Calculated properties

crystal, space group, method, E_f [eV per atom]
Zr2ZnAl3, R-3m, r²SCAN, -0.6